When In2AlSe4 in P-42c is calculated with PET-OMat-S (machine-learned potential), the highest Γ-point phonon frequency of the simulation cell is 343.5 cm^-1 and the energy relative to the I-42m ordering is 31.08 meV atom⁻¹.
We ran PET-OMat-S+D3(BJ) (machine-learned potential) on Hg4SSeTe2 in Ama2 and found that its highest Γ-point phonon frequency of the simulation cell is 241.6 cm^-1 and its energy relative to the I-42m ordering is -3.572 meV atom⁻¹.
When Pb4SSe2Te in Cmme is calculated with PET-MAD-S 1.6 (machine-learned potential), the highest Γ-point phonon frequency of the simulation cell is 163.5 cm^-1 and the energy relative to the I-4m2 ordering is -4.945 meV atom⁻¹.
We ran PBEsol on SbIr7 in Fm-3m and found that its highest Γ-point phonon frequency of the simulation cell is 206.9 cm^-1, its Poisson's ratio (Voigt–Reuss–Hill average) is 0.273, its longitudinal sound speed in the polycrystalline material is 5.258 km/s, its v_t (polycrystal) is 2.939 km/s and its Debye temperature Θ_D from the average sound velocity is 398.0 K.